Calculated properties

* MnNi3Ga, (110) thin film, thickness ≈ 8 Å, indices referred to the ordered cell: hybrid DFT (HSE06) (remark: doubtful) work function 4.3 eV
* HgGaTeI, two-dimensional crystal: DFT (r2SCAN) lattice parameter along the a axis 4.161 Å, vertical distance between the top and bottom atoms 5.504 Å
* Sr3Al2Ge2, (010) thin film, thickness ≈ 7 Å, In substituted for the outermost Al: AM05 work function 2.2 eV
* VSnS4 (C2/m): r²SCAN+D3(BJ) electronic density of states near the Fermi level (within about 0.4 eV) 0.386 states/eV per atom, spin polarization near the Fermi level 68.20 %, largest atomic spin magnetic moment 1.176 Bohr magnetons
* MnGaSn (001) surface (#139), slab thickness = 6.1 Å: hybrid DFT (HSE06) theoretical band-gap energy 0.0 eV
* Y3Sc2SiTe5 (#12): MACE-MPA-0 (machine-learned potential) volume per atom 30 Å3/atom
* ordered MoS0.25Se1.25Te0.5 (#1), V_Se^{0} center (site 5 of 5), 24 atoms per supercell: r²SCAN+rVV10 theoretical highest occupied to lowest unoccupied eigenvalue gap 0.031 eV
* CsKPdH4 (#119), V_Pd^{0} center, 56 atoms per supercell: hybrid DFT (HSE06) mean radial displacement of the defect's first coordination shell (positive outward) -0.636 Å, greatest distance moved by any host atom 1.850 Å
* Ru3CoNi2 (010) surface (#8), slab thickness = 7.8 Å: BEEF-vdW magnetization M 0.3 μB/atom
* infinite-layer SrCuO2, Pt_Cu center, 1 in every 8 substituted: DFT (r2SCAN) lattice parameter along the a axis 3.927 Å, c-axis lattice parameter 3.450 Å, ⟨d⟩ from the doped site to its 4 NNs 2.030 Å, relative change in mean atomic volume 1.101 %
* HfPdNiAl (11-20) surface (#187), slab thickness = 4.1 Å: DFT-PBEsol work function 4.5 eV
* Cd3O2S (#9), Au_Cd center (next to 3 O), 1 in every 18 substituted: BEEF-vdW M_tot per cell 1 Bohr magnetons, largest atomic spin magnetic moment 0.295 Bohr magnetons